r2SCAN run on In₂Ba₅ (space group #72) (remark: metallic, and in good metals electrons carry most of the heat) finished: bulk/shear modulus ratio = 1.54, longitudinal sound velocity = 2.48 km s⁻¹, transverse speed of sound = 1.46 km s⁻¹, Debye velocity = 1.62 km s⁻¹, ΘD = 135 K, amorphous limit of the lattice thermal conductivity = 0.23 W/m·K
r2SCAN+rVV10 run on In₂Se₃ (space group #44) finished: bulk/shear modulus ratio = 1.98, longitudinal sound velocity = 3.02 km s⁻¹, transverse speed of sound = 1.66 km s⁻¹, Debye velocity = 1.85 km s⁻¹, ΘD = 179 K, amorphous limit of the lattice thermal conductivity = 0.37 W/m·K
r2SCAN run on LaAlF6 (space group Fm-3m) finished: bulk/shear modulus ratio = 2.67, longitudinal sound velocity = 6.31 km s⁻¹, transverse speed of sound = 3.15 km s⁻¹, Debye velocity = 3.54 km s⁻¹, ΘD = 404 K, amorphous limit of the lattice thermal conductivity = 1.0 W/m·K
r2SCAN+rVV10 run on Sn4SbSe3 (space group I4/mmm) (remark: metallic, and in good metals electrons carry most of the heat) finished: bulk/shear modulus ratio = 2.27, longitudinal sound velocity = 3.72 km s⁻¹, transverse speed of sound = 1.96 km s⁻¹, Debye velocity = 2.19 km s⁻¹, ΘD = 217 K, amorphous limit of the lattice thermal conductivity = 0.47 W/m·K
r2SCAN run on Hf2Pt3Au3 (space group R32) (remark: metallic, and in good metals electrons carry most of the heat) finished: bulk/shear modulus ratio = 3.82, longitudinal sound velocity = 3.84 km s⁻¹, transverse speed of sound = 1.69 km s⁻¹, Debye velocity = 1.91 km s⁻¹, ΘD = 219 K, amorphous limit of the lattice thermal conductivity = 0.60 W/m·K
r2SCAN run on GaTi₄CN₂ (space group #194) (remark: metallic, and in good metals electrons carry most of the heat) finished: bulk/shear modulus ratio = 1.38, longitudinal sound velocity = 8.63 km s⁻¹, transverse speed of sound = 5.24 km s⁻¹, Debye velocity = 5.79 km s⁻¹, ΘD = 766 K, amorphous limit of the lattice thermal conductivity = 2.1 W/m·K
r2SCAN run on IrEu₂LiO₆ (space group #14) finished: bulk/shear modulus ratio = 2.04, longitudinal sound velocity = 4.72 km s⁻¹, transverse speed of sound = 2.57 km s⁻¹, Debye velocity = 2.87 km s⁻¹, ΘD = 376 K, amorphous limit of the lattice thermal conductivity = 1.1 W/m·K
r2SCAN+rVV10 run on SrCaBi6 (space group P4/mmm) (remark: metallic, and in good metals electrons carry most of the heat) finished: bulk/shear modulus ratio = 4.40, longitudinal sound velocity = 2.64 km s⁻¹, transverse speed of sound = 1.10 km s⁻¹, Debye velocity = 1.25 km s⁻¹, ΘD = 118 K, amorphous limit of the lattice thermal conductivity = 0.27 W/m·K